DFT results

We ran GGA-PBE on a (100) slab of orthorhombic lanthanum scandate (film thickness 5.8 Å) and found that its EA is 1.55 eV.
We ran GGA-PBE on a (110) slab of TiTaNbC<sub>3</sub> (I4mm) (film thickness 6.7 Å) and found that its work function φ is 3.56 eV.
We ran DFT-LDA on a (010) slab of ordered Sn<sub>0.5</sub>Si<sub>0.5</sub>O<sub>2</sub> (Cmmm) (film thickness 9.8 Å) and found that its ionization potential (IP) is 7.22 eV.
When a (100) slab of ordered In<sub>0.5</sub>Ga<sub>0.5</sub>S (Pmn2<sub>1</sub>) (film thickness 9.4 Å) is calculated with HSE06@PBE, the calculated minimum vertical band gap is 2.136 eV.
We ran GGA-PBEsol on the (11-20) surface of BaCa2S3 (P-3m1) (4.1 Å film) and found that its specific surface energy is 0.66 J m-2.
We ran GGA-PBEsol on a (11-20) slab of ordered Ta<sub>0.5</sub>Nb<sub>0.5</sub>C (R-3m) (film thickness 6.3 Å) and found that its work function φ is 4.18 eV.
When a (100) slab of Nb<sub>2</sub>CrMnP<sub>2</sub> (Pmn2<sub>1</sub>) (film thickness 5.3 Å) is calculated with GGA-PBEsol, the magnetic moment is 0.65 μB per atom.
We ran MACE-MPA-0+D3(BJ) (machine-learned potential) on Sn3SiO8 (C2/m) and found that its cell volume per atom is 11.1 Å3/atom.
When the (11-20) surface of Ir2Pd2GeSi (P3m1) (8.2 Å film) is calculated with DFT-LDA, the work function φ is 5.02 eV.
We ran PW91 on a (010) slab of LaBa<sub>2</sub>TaO<sub>6</sub> (C2/m) (film thickness 9.1 Å) (remark: doubtful: it includes the strain energy of another functional's geometry) and found that its specific surface energy is 1.19 J m-2.
When a neutral Se-on-S antisite defect (site 2 of 3) in ordered MoS<sub>1.5</sub>Se<sub>0.5</sub> (P-3m1) (vs. pure elements, 36 atoms/cell) is calculated with DFT-LDA (remark: doubtful: it includes the strain energy of another functional's geometry), the defect formation enthalpy ΔH<sub>f</sub> is 0.60 eV.
When a neutral Al-on-Y antisite defect (site 2 of 2) in YSc<sub>2</sub>AlN<sub>4</sub> (P2) (vs. pure elements, 32 atoms/cell) is calculated with GGA-PBE, the defect formation enthalpy ΔH<sub>f</sub> is 1.77 eV.
We ran SevenNet-l3i5 (machine-learned potential) on ordered Pb<sub>2</sub>Sn<sub>0.25</sub>Si<sub>0.25</sub>Ge<sub>0.5</sub> (I4/mmm) and found that its E<sub>f</sub> is 0.17 eV atom⁻¹.
We ran HSE on Zn2AsBr (11-20) (R3m) (slab thickness = 6.1 Å) and found that its EA is 3.46 eV.
We ran PBEsol+D3(BJ) on BiSbSeTe<sub>2</sub> (R3m) and found that its c<sub>44</sub> is 55.69 GPa and its Poisson's ratio (Hill) is 0.255.
When Ruddlesden-Popper rubidium tetrachlorocadmate is calculated with PBE+D3(BJ), the m<sub>e</sub>* is 0.49 m₀.
When a (10-10) slab of LuAl<sub>3</sub> (P6<sub>3</sub>/mmc) (film thickness 10.5 Å) is calculated with GGA-PBEsol, the work function φ is 3.57 eV.
As measured, bulk In2O3 (corundum (α), R-3c) has an optical gap of 3.7 eV. When a (0001) slab of corundum-type indium(III) oxide (R-3c) (film thickness 9.8 Å) is calculated with HSE06@PBE, the calculated E<sub>g</sub> is 2.64 eV.
We ran optB88-vdW on a (110) slab of V<sub>2</sub>W<sub>3</sub> (C2/m) (film thickness 8.2 Å) and found that its DOS near E<sub>F</sub> (about ±0.2 eV) is 0.923 states/eV per atom.
When F substituting for N (next to 4 Ta and 2 W) in TaWN2 (Pmm2) (6.25% F) is calculated with PW91, the DOS near E<sub>F</sub> (about ±0.4 eV) is 0.395 states/eV per atom.
When a (001) slab of Al<sub>4</sub>GeO<sub>8</sub> (C2/m) (film thickness 22.8 Å) is calculated with PBE+D3, the ionization potential (IP) is 6.58 eV.
We ran GGA-PBE on rock salt tin antimonide (Fm-3m) (remark: doubtful) and found that its DOS near E<sub>F</sub> (about ±0.2 eV) is 0.433 states/eV per atom.
When a (010) slab of ordered Hf<sub>0.5</sub>Zr<sub>0.5</sub>O<sub>2</sub> (P2<sub>1</sub>/m) (film thickness 3.6 Å) is calculated with GGA-PBEsol (remark: doubtful: it includes the strain energy of another functional's geometry), the specific surface energy is 0.97 J m-2.
We ran PBE+D3(BJ) on a (11-20) slab of AlB2-type magnesium diboride (film thickness 6.2 Å) (remark: doubtful: it includes the strain energy of another functional's geometry) and found that its specific surface energy is 2.88 J m-2.